Within TASK on r²SCAN geometries, InGaZnO4 (R3m) with Zr on 6.25% of the In sites (7.7×10²⁰ cm⁻³) (crystal with Ga and Zn in separate layers, periodic array of neutral dopants, at the undoped r2SCAN lattice, no spin-orbit coupling) (remark: not checked against measurements) is found to have an rms electron–impurity matrix element times supercell volume at momentum transfer 0.60 Å⁻¹, 1.09 eV from the band edge of 42 eV Å³.

Within HSE06 ΔSCF on r²SCAN geometries, an O atom (neighbours Ga at 1.85 Å (which has 4 O), Ga at 1.99 Å (5 O), In at 2.15 Å (6 O); 2.32 Å from the defect) at interstitial H (charge -1; as H on metal; nearest metals Ga at 1.6 Å, Ga at 2.0 Å, Ga at 2.4 Å, In at 3.1 Å and Ga at 3.2 Å) in a-InGaO (In:Ga = 1:5) (remark: not checked against measurements; a learned potential made the glass; usually not the lowest form at this charge; without the cell's charged background, about 0.2 eV higher per unit of positive charge) is found to have a XPS chemical shift ΔE_b of the O 1s level relative to its mean in the defect-free film of -1.23 eV.

A Zn atom (bonded to 4 O; 2.90 Å from the defect) at interstitial H (charge -1; as a hydroxyl; nearest metals Ga at 2.5 Å, Ga at 2.6 Å, Zn at 2.6 Å, Ga at 2.8 Å and Zn at 2.9 Å) in amorphous InGaZnO₄ quenched at 270 K/ps was studied in r2SCAN meta-GGA (remark: such values missed their lab check; a learned potential made the glass; it may ionize in a larger cell; metals trap two of the electrons, and in HSE06 such forms are almost never as stable as charge +1), where its ⁶⁷Zn quadrupolar coupling constant C_Q equals 23.4 MHz and its electric-field-gradient (EFG) asymmetry η equals 0.14.

Within r²SCAN-D4//ωB97X-D3(BJ), the gas-phase dissociative ionization e⁻ + AlH2(OtBu) → AlH2 + OtBu⁺ (rearranged) + 2 e⁻ (remark: not checked against measurements) is found to have a minimum energy thermochemically required for the reaction at 0 K of 10.67 eV.

initially bare β-Si3N4(10-10), after replacing 4.5 N per nm² by 3 F each (1.32 nm² cell) was studied in r²SCAN+rVV10 (remark: a rebuilt layer, which a real surface needn't reach), where its Q_Bader (mean) of added F bound to 1 Si equals -0.86 e and its d_F-Si (avg.), added F bound to 1 Si equals 1.572 angstrom.

Within r²SCAN+rVV10, one CO molecule in Si₄O₅N₂ in non-crystalline form (most stable site in a single supercell, center 3.12 Å from the nearest unperturbed host atom, shortest guest–host distance d(O–O) = 2.99 Å, static) (remark: a learned potential made the glass; for the intact gas, which may also react with the glass) is found to have an ω_harm of the guest (highest mode, fixed host) of 2180 cm⁻¹, a 2nd highest harmonic vibrational wavenumber of the guest in the rigid glass of 150 cm⁻¹, a 3rd highest guest harmonic frequency in the frozen-host approximation of 100 cm⁻¹, a harmonic wavenumber ν̃ of the 4th highest guest mode in a rigid glass matrix of 100 cm⁻¹, a harmonic wavenumber ν̃ of the 5th highest guest mode in a rigid glass matrix of 70 cm⁻¹ and a harmonic wavenumber ν̃ of the 6th highest guest mode in a rigid glass matrix of 50 cm⁻¹.

F/TiN(111) (Ti-terminated, clean), single adatom was studied in r²SCAN+rVV10 (remark: not checked against measurements; the program warned about an electronic state; the slab's magnetism may be an artefact), where its energy change on adsorbing an isolated atom on the surface (negative if bound) equals -6.493 eV.

Within r²SCAN+rVV10+SOC, P on Sn's site in free-standing monolayer 1T-SnS2 (remark: such values missed their lab check) is found to have a (0/1−) thermodynamic transition level above the valence band edge of 1.59 eV, a (0/1−) thermodynamic transition level below the conduction band edge of 0.36 eV and a (0/-1) charge transition level relative to the vacuum level of -5.52 eV.

polar orthorhombic ZrO₂ with Ge substituting for 3.12% of the cations (mechanically free, single Zr₃₁GeO₆₄ SQS, monodomain, long axis as 1, polarization as 3, sign of P taken from the fluorite reference) was studied in GGA-PBEsol (remark: not checked against measurements), where its elastic constant C11 equals 338 GPa, its elastic constant C22 equals 367 GPa, its elastic constant C33 equals 365 GPa, its elastic constant C23 equals 126 GPa, its elastic constant C13 equals 105 GPa and its elastic constant C12 equals 132 GPa.

Within rev-vdW-DF2, the Co(0001) surface with adsorbed Co(CH₃C(O)CHC(CH₂)O) is found to have a q_ads (Bader) of -0.98 e, a Δφ on adsorption at 0.85 nm² per adsorbate of -0.71 eV and a wavenumber of the stiffest harmonic adsorbate mode of 3082 cm⁻¹.

Within DD-PBE0, (O₂)_i in a-GaZnO (Ga:Zn = 1:2) (site next to a void, relaxing at q = 0 to triplet O₂ with no O–metal bonds) (remark: a learned potential made the glass; not checked against measurements, and a related check on crystals missed; one site in one model) is found to have a (0/1−) thermodynamic transition level below the conduction band edge of 1.13 eV.

Within PBEsol ΔSCF on r²SCAN+rVV10 geometries, a surface O atom (bonded to 3 Hf, and to Si of the adsorbate; 1.0 Å below the adsorbate-free surface's top heavy atom) beside the adsorbed product of the step O-H* + Si(nPr)Cl3 → O-Si(nPr)Cl2* + HCl on hydroxylated monoclinic HfO₂(1̄11) surface (2.3 terminal OH/nm², 2.3 bridging OH/nm²) (surface coverage 0.76 nm⁻²) (remark: its lab check passed, but had no case like this; the product may have lower forms) is found to have a BE(O 1s) relative to E_vac of the surface prior to adsorption (single-line experimental calibration) of 535.81 eV and a XPS chemical shift of O 1s from the substrate component of 0.46 eV.

Within GGA-PBEsol, anatase TiO₂ co-doped with 2 Ga substituting for Ti and 2 interstitial Li per 8 formula units (lowest-energy configuration found, relaxed to zero stress, space group P1̄) (remark: not checked against measurements) is found to have a lowest zone-centre optical mode frequency (26-atom cell, LO–TO splitting neglected) of 38 cm⁻¹ and a highest long-wavelength optical phonon frequency (26-atom cell, no longitudinal-transverse splitting) of 780 cm⁻¹.

Within HSE06 hybrid DFT, La₂TeI₂ (space group R3̄m) (after r2SCAN structural relaxation) (remark: without dispersion, so weakly bound layers or chains may lie too far apart) is found to have a ⟨v_F⟩ of 5.74 ×10⁵ m/s.

Within optB88-vdW//rev-vdW-DF2, Ru(cyclo[C(CH2CH2)CHCHCHCHCH])(chd) adsorbed on Ru(10-15) (chd: 1,3-cyclohexadiene) (remark: the same calculation in rev-vdW-DF2 missed its lab check; a bond is so stretched that an adsorbate may be little more than its pieces; some starts fell apart, so it may be short-lived) is found to have an E_form (ref. Ru(s), CH₄(g), H₂(g)) of 10.17 eV.

Within PBEsol on HSE06 geometries, a vacant O site in α-Al₂O₃ (q = -1, S = 1/2, approximately C1 symmetry) (remark: this charge is never the stable one) is found to have a sum of Al atomic spin populations of 0.68 electrons and a sum of O atomic spin populations of 0.32 electrons.

Within rev-vdW-DF2 on r²SCAN+rVV10 geometries, one Ar atom in hydrogenated amorphous silicon, with 10% H (modelled as H12Si108) (at one cell's lowest site, centred 2.48 Å from the nearest atom of the undisturbed glass, closest contact Ar to H 2.63 Å) (remark: not checked against measurements; a learned potential made the glass) is found to have an energy of solution from the gas phase (negative if energetically favourable) of -0.13 eV.

Within r²SCAN+rVV10, N,N'-diisopropylacetamidine adsorbed on α-cristobalite SiO2(101) with 4.9 single silanols per nm² (coverage 0.61 per nm², intact) is found to have an adsorbate net charge from Bader analysis of 0.13 e and a shift in the local vacuum level above the surface upon adsorption of -0.99 eV.

the gas-phase reaction AsH2Ph → AsH2 + Ph was studied in a collision-limit estimate on ωB97M-V//PBE0-D3(BJ) (remark: not checked against measurements), where its log10 of an upper bound on the high-pressure rate constant in s⁻¹ at 200 °C equals -15.3, its log10 of an upper bound on the high-pressure rate constant in s⁻¹ at 300 °C equals -9.4 and its log10 of an upper bound on the high-pressure rate constant in s⁻¹ at 400 °C equals -5.3.

polar orthorhombic Hf₀.₅Zr₀.₅O₂ with Ti substituting for 6.25% of the cations (zero stress, one Hf₁₅Zr₁₅Ti₂O₆₄ special quasirandom structure (SQS)) was studied in HSE06 hybrid DFT (remark: not checked against measurements), where its mean high-frequency relative permittivity equals 4.63.

the gas-phase reaction e + Pd(CO)₄ → CO⁺ + Pd(CO)₃ + 2e was studied in PBE0-D3(BJ)//ωB97X-D3(BJ) (remark: not checked against measurements), where its minimum energy thermochemically required for the reaction at 0 K equals 14.45 eV.

Within one-shot HSE06 on r²SCAN+rVV10 orbitals and geometries, a freestanding (100)-oriented nonpolar Pbcn Hf₀.₅Zr₀.₅O₂ thin film with a thickness of 6 cation layers (hkl relative to a 4.9 Å × 5.7 Å × 5.2 Å cell, alternating Hf and Zr cation planes, unpassivated) (remark: not checked against measurements; the k-mesh can miss a band edge) is found to have an ionisation potential averaged over the two faces of 8.35 eV, a mean of the top- and bottom-surface EAs of 2.69 eV and a computed band gap E_g (counting any surface states) of 5.66 eV.

Within scalar-relativistic ωB97M-V, the chlorine–rhenium neutral-atom pair in isolation (zero of energy at infinitely separated atoms, lowest electronic state obtained) (remark: not checked against measurements; lacks spin-orbit coupling, which matters here) is found to have an E_int at R = 1.6 Å of 6.012 eV, an E_int at R = 1.8 Å of -0.275 eV and an E_int at R = 2 Å of -2.593 eV.

interstitial H in amorphous In-Zn oxide (In:Zn = 1:3) (28 sampled sites that can trap electrons, Fermi level at the conduction band minimum) was studied in HSE06 (relaxed in HSE06) (remark: a learned potential made the glass), where its fraction of sites where charge state +1 has the lowest formation energy equals 100 %.